DFT results

Ti5Ge3 (space group P63/mcm, No. 193), -2% uniaxial strain along [1-100] by r²SCAN → near-Fermi-level density of states (DOS, window half-width ≈ 0.4 eV) 0.647 states/eV per atom
NbWAl10 (space group P312, No. 149), +1.5% biaxial strain in the (0001) plane, other dimensions held by WC (remark: doubtful) → near-Fermi-level density of states (DOS, window half-width ≈ 0.4 eV) 0.320 states/eV per atom
AlBAs2 (space group P-6m2) by LDA → near-Fermi-level density of states (DOS, window half-width ≈ 0.4 eV) 0.365 states/eV per atom
copper disulfide (space group Pa-3, No. 205), -3% uniaxial strain along [111] by LDA → near-Fermi-level density of states (DOS, window half-width ≈ 0.4 eV) 0.494 states/eV per atom
Nb7Co6 (space group R-3m), +1.5% biaxial strain in the (0001) plane by LDA → near-Fermi-level density of states (DOS, window half-width ≈ 0.4 eV) 1.133 states/eV per atom
kappa-Hf9W4S, -1% biaxial strain in the (0001) plane by PBEsol → near-Fermi-level density of states (DOS, window half-width ≈ 0.4 eV) 0.834 states/eV per atom, energy difference ΔE with respect to the unstrained lattice 2.654 meV atom⁻¹, mean in-plane stress (negative in compression) -2.066 GPa
TiNi4As2 (space group P42/mnm, No. 136), +3% uniaxial strain along [110] by PBE → near-Fermi-level density of states (DOS, window half-width ≈ 0.4 eV) 0.816 states/eV per atom, energy difference ΔE with respect to the unstrained lattice 5.204 meV atom⁻¹, tension-positive uniaxial stress 3.984 GPa
Ta3WMo4N4 (space group P4mm) by PBE → near-Fermi-level density of states (DOS, window half-width ≈ 0.4 eV) 0.319 states/eV per atom
Nb2C (space group Pnma), +2.25% biaxial strain in the (001) plane, other dimensions held by LDA → near-Fermi-level density of states (DOS, window half-width ≈ 0.4 eV) 0.494 states/eV per atom
TaReS2Te2 (space group Imm2, No. 44), +3% biaxial strain in the (010) plane by r²SCAN → near-Fermi-level density of states (DOS, window half-width ≈ 0.4 eV) 0.474 states/eV per atom, energy difference ΔE with respect to the unstrained lattice 13.67 meV atom⁻¹, mean in-plane stress (negative in compression) 2.949 GPa
Ru5Rh (space group Pmm2), +1.5% uniaxial strain along [100] by LDA → near-Fermi-level density of states (DOS, window half-width ≈ 0.4 eV) 0.922 states/eV per atom
TaSiC2 (space group P3m1, No. 156) by PBE → near-Fermi-level density of states (DOS, window half-width ≈ 0.4 eV) 0.286 states/eV per atom
molybdenum ditelluride, free-standing 2D crystal by PBEsol → near-Fermi-level density of states (DOS, window half-width ≈ 0.4 eV) 0.297 states/eV per atom
Nb3HfO8 (space group C222), on the lattice of Nb3VO8 by PBEsol → near-Fermi-level density of states (DOS, window half-width ≈ 0.4 eV) 0.304 states/eV per atom
NbMoGa10 (space group R-3, No. 148) by PBEsol → near-Fermi-level density of states (DOS, window half-width ≈ 0.4 eV) 0.249 states/eV per atom
TiNbN2 (space group Imma, No. 74) by PBE → near-Fermi-level density of states (DOS, window half-width ≈ 0.4 eV) 0.449 states/eV per atom, max. Γ phonon freq. (computed cell) 579.2 1/cm, energy relative to the ordered P4/mmm structure -7.469 meV atom⁻¹